First-principles data

Within PET-OMAD-S (machine-learned potential), In2Te (Cmcm) (-2% biaxial strain in the (100) plane) is found to have an average volume per atom of 28.4 Å³ per atom.